DFT results

Calculations on the V-Cu-Sn compound V3Cu3Sn2 in P-6m2 with MACE-MPA-0 (machine-learned potential) yield a volume of 15.2 Å³/atom.
Calculations on 3R-MoS2 in R3m (+3.6% uniaxial strain along [11-20]) with HSE06@PBE yield a calculated smallest direct gap of 2.074 eV.